| Crystal | Symmetry | Functional | Remark | Computed E_gap [eV] | observed |
|---|---|---|---|---|---|
| HoHBr₂ | P6₃/mmc, hexagonal | HSE06+D3 | 4f levels left out | 4.59 | - |
| KBiO₂ | C2/c, monoclinic | HSE06 | - | 2.72 | - |
| BeO | P4₂/mnm, tetragonal | HSE06 | - | 9.14 | BeO (P63mc): band gap = 10.6 eV |
| LiBi₄Nb₃O₁₄ | C2/c, monoclinic | r2SCAN+rVV10 | - | 3.11 | band gap = 3.0 eV |
| Ag₃P₁₁ | Cm, monoclinic | HSE06 | - | 1.48 | - |
| Ga₂SbP | I4̄2d, tetragonal | HSE06 | - | 1.62 | - |
| GeSb₂S₄ | R3m, rhombohedral | HSE06 | - | 0.39 | - |
| Rb₂Zn₃O₄ | C2/c, monoclinic | an optimally tuned hybrid with spin-orbit coupling | - | 3.99 | - |